Calculated properties

Q: What does r2SCAN+rVV10 give for P6322 Ni3N(10-11) on Fm-3m PbS(110)?
A: The minimum interfacial distance is 2.14 angstrom and the interfacial dipole is 0.396 eV.

Task: estimate the r2SCAN+rVV10 result for PdAs2(110) [Pa-3] grown on HfO2(100) [P42/nmc].
Answer: minimum interfacial distance 1.84 angstrom and interfacial dipole 1.20 eV

Task: estimate the r2SCAN+rVV10 result for PrCd(100) [Pm-3m] grown on K2MgH4(001) [I4/mmm], fit 2.
Answer: minimum interfacial distance 2.57 angstrom and interfacial dipole 2.05 eV

Task: estimate the r2SCAN+rVV10 result for Pm-3m SrHg(110) on Cmc21 ZrGeTe4(010).
Answer: minimum interfacial distance 3.19 angstrom and interfacial dipole -1.22 eV

Task: estimate the r2SCAN+rVV10 result for Pt(111) [Fm-3m] grown on TeO2(101) [P41212].
Answer: minimum interfacial distance 2.09 angstrom and interfacial dipole 0.931 eV

Q: What does r2SCAN+rVV10 give for ScRh3(110) [Pm-3m] grown on Nd2S3(101) [Pnma], fit 2?
A: The minimum interfacial distance is 2.30 angstrom and the interfacial dipole is 0.597 eV.

Q: What does r2SCAN+rVV10 give for TiAl(001) [P4/mmm] grown on Sc4C3(100) [I-43d]?
A: The minimum interfacial distance is 1.98 angstrom.

Task: estimate the r2SCAN+rVV10 result for TaO2(100) [P42/mnm] grown on Si2N2O(010) [Cmc21].
Answer: minimum interfacial distance 1.62 angstrom and interfacial dipole -1.48 eV

Task: estimate the r2SCAN+rVV10 result for ZrTe(10-10) [P-6m2] grown on MgSiAs2(101) [I-42d].
Answer: minimum interfacial distance 2.78 angstrom and interfacial dipole 0.00747 eV

Q: What does r2SCAN+rVV10 give for NbAs2(20-1) [C2/m] grown on HgCdTe2(001) [P-4m2] [zincblende (100)]?
A: The minimum interfacial distance is 2.81 angstrom and the interfacial dipole is 0.427 eV.

Task: estimate the r2SCAN+rVV10 result for Al(100) [Fm-3m] grown on CrI3(0001) [R-3].
Answer: minimum interfacial distance 3.49 angstrom and interfacial dipole -0.516 eV

Task: estimate the r2SCAN+rVV10 result for W(100) [Im-3m] grown on HfO2(100) [Pca21].
Answer: minimum interfacial distance 2.00 angstrom and interfacial dipole -0.332 eV

Q: What does r2SCAN+rVV10 give for Zr(10-11) [P63/mmc] grown on Zr3GeO8(101) [I-42m], fit 2?
A: The minimum interfacial distance is 2.07 angstrom and the interfacial dipole is 1.36 eV.

Task: estimate the r2SCAN+rVV10 result for PtTe2(0001) [P-3m1] grown on Y2O3(110) [Ia-3].
Answer: minimum interfacial distance 2.95 angstrom and interfacial dipole 0.655 eV

Task: estimate the r2SCAN+rVV10 result for BiTi8O7(010) [Cmmm] grown on Si3N4(10-10) [P63/m].
Answer: minimum interfacial distance 2.05 angstrom and interfacial dipole -2.49 eV

Task: estimate the r2SCAN+rVV10 result for OsSi(100) [P213] grown on SiO2(10-11) [P3221], fit 4.
Answer: minimum interfacial distance 1.68 angstrom

Q: What does r2SCAN+rVV10 give for YbHg(100) [Pm-3m] grown on Sr3GeO(010) [Pnma]?
A: The minimum interfacial distance is 2.26 angstrom and the interfacial dipole is 1.25 eV.

Task: estimate the r2SCAN+rVV10 result for Tm(10-10) [P63/mmc] grown on Sr3Ti2O7(001) [I4/mmm].
Answer: minimum interfacial distance 2.09 angstrom and interfacial dipole 2.25 eV

Task: estimate the r2SCAN+rVV10 result for NbP(001) [I41md] grown on InGaN2(010) [Pmc21] [wurtzite (10-10)].
Answer: minimum interfacial distance 2.08 angstrom and interfacial dipole 0.165 eV

Task: estimate the r2SCAN+rVV10 result for CdSe(100) [F-43m] grown on ZnGa2O4(100) [Fd-3m], fit 2.
Answer: minimum interfacial distance 2.29 angstrom and interfacial dipole 0.780 eV

Task: estimate the r2SCAN+rVV10 result for P63/mmc V2AlC(0001) on P21/c LaTaO4(100), fit 2.
Answer: minimum interfacial distance 1.88 angstrom and interfacial dipole 2.66 eV

Q: What does r2SCAN+rVV10 give for Ni3Si(110) [Pm-3m] grown on HgPo(110) [Fm-3m]?
A: The minimum interfacial distance is 2.55 angstrom.

Task: estimate the r2SCAN+rVV10 result for IrO2(100) [P42/mnm] grown on TiO2(110) [P42/mnm], fit 2.
Answer: minimum interfacial distance 2.10 angstrom and interfacial dipole 0.944 eV

Q: What does r2SCAN+rVV10 give for Cu(100) [Fm-3m] grown on La2Sn2O7(100) [Fd-3m]?
A: The minimum interfacial distance is 1.95 angstrom.